We ran DFT (r2SCAN) on Zr₅Sb₃As (P6₃/mcm, #193) and found that its energy of formation is -0.9 eV per atom.